{"formula": "Sr2FeAuO6", "sg": "#148", "xc": "r2SCAN+SOC", "remark": "not the ground state", "density of states within about 0.2 eV of the Fermi level [states/eV per atom]": 0.203, "largest spin moment on one atom [μB]": 3.252, "largest orbital moment on one atom, in size [μB]": 0.062}
{"formula": "Hf2AlC", "sg": "#160", "xc": "DFT (r2SCAN)", "density of states within about 0.2 eV of the Fermi level [states/eV per atom]": 0.273, "mean Fermi velocity [10⁵ m/s]": 5.730}
{"formula": "TiNiCuIn", "sg": "F-43m", "xc": "DFT-PBEsol", "density of states within about 0.2 eV of the Fermi level [states/eV per atom]": 0.511, "mean Fermi velocity [10⁵ m/s]": 3.174, "shear modulus (Hill average) [GPa]": 50.28, "Young's modulus (Hill average) [GPa]": 135.9, "elastic constant C11 [GPa]": 183.7, "elastic constant C12 [GPa]": 136.5}
{"formula": "YPt5Te", "sg": "P4/mmm", "xc": "DFT (r2SCAN)", "density of states within about 0.2 eV of the Fermi level [states/eV per atom]": 0.423}
{"formula": "NbSi", "sg": "#221", "xc": "DFT (r2SCAN)", "density of states within about 0.2 eV of the Fermi level [states/eV per atom]": 0.763, "mean Fermi velocity [10⁵ m/s]": 4.934, "Drude plasma energy (mean over directions) [eV]": 6.275, "resistivity times mean free path, ρλ (mean over directions) [10⁻¹⁶ Ω m²]": 7.560, "energy relative to the Cmcm structure [meV/atom]": 458.3}
{"formula": "SrMgSi3", "sg": "I-4m2", "xc": "BEEF-vdW", "density of states within about 0.2 eV of the Fermi level [states/eV per atom]": 0.302}
{"formula": "Sr2CoAuC", "sg": "#123", "xc": "DFT-PBEsol", "density of states within about 0.2 eV of the Fermi level [states/eV per atom]": 0.446, "shear modulus (Hill average) [GPa]": 34.99, "Young's modulus (Hill average) [GPa]": 89.90, "elastic constant C11 [GPa]": 126.3, "elastic constant C12 [GPa]": 27.11, "elastic constant C13 [GPa]": 19.11}
{"formula": "dihafnium sulfide", "sg": "#194", "case": "+2.4% (10-10) biaxial strain, out-of-plane dimension fixed", "xc": "rSCAN", "remark": "doubtful", "density of states within about 0.2 eV of the Fermi level [states/eV per atom]": 0.483}
{"formula": "PtNiAl2", "sg": "#8", "xc": "HSEsol", "density of states within about 0.2 eV of the Fermi level [states/eV per atom]": 0.163, "mean Fermi velocity [10⁵ m/s]": 8.589}
{"formula": "Ta7In", "sg": "Fm-3m", "xc": "MS2", "remark": "doubtful: the average over energy may be far from the value at the Fermi level itself, and can even change the other way", "density of states within about 0.2 eV of the Fermi level [states/eV per atom]": 1.173}
{"formula": "PbSi7", "sg": "#35", "xc": "DFT-PBEsol", "density of states within about 0.2 eV of the Fermi level [states/eV per atom]": 0.116, "shear modulus (Hill average) [GPa]": 33.39, "Young's modulus (Hill average) [GPa]": 86.76, "Poisson's ratio (Hill average)": 0.299, "longitudinal speed of sound in a polycrystal [km/s]": 5.691, "transverse speed of sound in a polycrystal [km/s]": 3.046}
{"formula": "Ta4Pt", "sg": "#166", "xc": "hybrid DFT (HSE06)", "density of states within about 0.2 eV of the Fermi level [states/eV per atom]": 0.789}